Calculated properties

formula & space group & method & result \\
\hline
InMo3Se3 & P63/m, No. 176 & r²SCAN+rVV10 & ħω_p (intraband, unscreened) 1.78 eV; unscreened plasma energy (minimum over polarisation directions) 0.14 eV; first (lowest) plasmon energy 0.70 eV; interband absorption edge 1.71 eV; width of the transparency window above the plasmon 1.00 eV; solar absorptivity of the opaque material 57 % \\
BaSn4 & Cmcm & r2SCAN & optical dielectric constant (real part, 633 nm) -18; imaginary part of the relative permittivity at 633 nm 19 \\